Calculations on HfZnSb (P4/nmm) with DFT-HSE06 yield a density of states within about 0.2 eV of the Fermi level of 0.350 states/eV per atom.
Calculations on CuPt2Si (P4/mmm) (on the lattice of Rh2CuSi) with DFT-HSE06 yield a density of states within about 0.2 eV of the Fermi level of 0.277 states/eV per atom and a mean Fermi velocity of 7.443 10⁵ m/s.
With HISS, we obtain for ScAgCuIn (F-43m) (-1% biaxial strain in the (001) plane) a density of states within about 0.2 eV of the Fermi level of 0.280 states/eV per atom, a mean Fermi velocity of 7.600 10⁵ m/s, an energy relative to the unstrained cell of 0.813 meV/atom and a mean in-plane stress, positive in tension of -0.748 GPa.
With DFT-r2SCAN, we obtain for Cu6NiRh (P4/mmm) a density of states within about 0.2 eV of the Fermi level of 0.697 states/eV per atom.
Calculations on Mg2RuSn (P63/mmc) with vdW-DF-cx yield a density of states within about 0.2 eV of the Fermi level of 0.607 states/eV per atom.
With DFT-PBEsol, we obtain for MgTiCuZn (F-43m) (+2% biaxial strain in the (110) plane) a density of states within about 0.2 eV of the Fermi level of 0.542 states/eV per atom, a mean Fermi velocity of 4.067 10⁵ m/s, an energy relative to the unstrained cell of 7.910 meV/atom and a mean in-plane stress, positive in tension of 4.058 GPa.
With DFT (LDA), we obtain for Ag3Ti2 (C2/m) a density of states within about 0.2 eV of the Fermi level of 1.261 states/eV per atom, a spin polarisation near the Fermi level of 22.97 % and a largest spin moment on one atom of 0.577 μB.
Calculations on ZnRh2Hf (P4/mmm) with DFT-PBEsol yield a density of states within about 0.2 eV of the Fermi level of 0.147 states/eV per atom, a shear modulus (Hill average) of 86.48 GPa, a Young's modulus (Hill average) of 227.2 GPa, an elastic constant C11 of 289.2 GPa, an elastic constant C12 of 138.2 GPa and an elastic constant C13 of 172.7 GPa.
Calculations on double perovskite AgKCs2F6 with PBEsol+SOC (remark: doubtful: a missing or small moment may come from starting with too little spin, or none) yield a density of states within about 0.2 eV of the Fermi level of 1.036 states/eV per atom.
With DFT-PBEsol, we obtain for In3CuCo (P3m1) (+1% biaxial strain in the (11-20) plane) a density of states within about 0.2 eV of the Fermi level of 0.382 states/eV per atom, a Drude plasma energy (mean over directions) of 4.253 eV, a resistivity times mean free path, ρλ (mean over directions) of 16.47 10⁻¹⁶ Ω m², an energy relative to the unstrained cell of 1.940 meV/atom and a mean in-plane stress, positive in tension of 1.707 GPa.
With OFR2, we obtain for NbW3 (P4/mmm) a density of states within about 0.2 eV of the Fermi level of 0.382 states/eV per atom and a mean Fermi velocity of 7.855 10⁵ m/s.
With DFT-HSE06, we obtain for Ru2Ti (P-6m2) a density of states within about 0.2 eV of the Fermi level of 0.714 states/eV per atom.
Calculations on PtMo2Ti2 (I4/mmm) with DFT-r2SCAN yield a density of states within about 0.2 eV of the Fermi level of 0.517 states/eV per atom, a Drude plasma energy (mean over directions) of 4.484 eV, a Drude plasma energy (in the basal plane) of 4.903 eV, a Drude plasma energy (along c) of 3.500 eV, a resistivity times mean free path, ρλ (mean over directions) of 12.86 10⁻¹⁶ Ω m² and a resistivity times mean free path, ρλ (in the basal plane) of 10.77 10⁻¹⁶ Ω m².
With WC, we obtain for cubic BaFeO3 (Pm-3m) (at 6 GPa) a density of states within about 0.2 eV of the Fermi level of 0.216 states/eV per atom, a spin polarisation near the Fermi level of -21.09 % and a largest spin moment on one atom of 2.857 μB.
With N12-SX, we obtain for SnHf2As3 (P-4m2) a density of states within about 0.2 eV of the Fermi level of 0.237 states/eV per atom.
Calculations on SnZrTiC (P63mc) with DFT-r2SCAN yield a density of states within about 0.2 eV of the Fermi level of 0.420 states/eV per atom.
Calculations on P2O2Se (I4/mmm) with DFT-PBEsol yield a density of states within about 0.2 eV of the Fermi level of 0.144 states/eV per atom.
With TM, we obtain for Pt3SrSi2 (P6/mmm) (on the lattice of SrPt3Ga2) a density of states within about 0.2 eV of the Fermi level of 0.554 states/eV per atom.
With HSEsol, we obtain for ScNi2Al (P63/mmc) a density of states within about 0.2 eV of the Fermi level of 0.559 states/eV per atom.
Calculations on Mo3W5 (C2) (on the lattice of Nb3W5) with rSCAN yield a density of states within about 0.2 eV of the Fermi level of 0.481 states/eV per atom.
Calculations on IrLaSb (I41md) with DFT-r2SCAN yield a density of states within about 0.2 eV of the Fermi level of 0.445 states/eV per atom, a Drude plasma energy (mean over directions) of 2.720 eV, a Drude plasma energy (in the basal plane) of 2.994 eV, a Drude plasma energy (along c) of 2.067 eV, a resistivity times mean free path, ρλ (mean over directions) of 27.74 10⁻¹⁶ Ω m² and a resistivity times mean free path, ρλ (in the basal plane) of 23.84 10⁻¹⁶ Ω m².
With DFT-PBEsol, we obtain for GaLu2 (I4/mmm) (on the lattice of Y2Ga) a density of states within about 0.2 eV of the Fermi level of 0.793 states/eV per atom, a mean Fermi velocity of 3.359 10⁵ m/s, a Drude plasma energy (mean over directions) of 3.528 eV, a Drude plasma energy (in the basal plane) of 3.974 eV, a Drude plasma energy (along c) of 2.399 eV and a resistivity times mean free path, ρλ (mean over directions) of 18.05 10⁻¹⁶ Ω m².
Calculations on Y4Se3S (Pm-3m) with DFT (LDA) (remark: doubtful: the k-mesh, or the interpolation on it, may be too coarse) yield a density of states within about 0.2 eV of the Fermi level of 0.420 states/eV per atom.
Calculations on AlInSrGe2 (P3m1) with HSE12s+SOC yield a density of states within about 0.2 eV of the Fermi level of 0.063 states/eV per atom.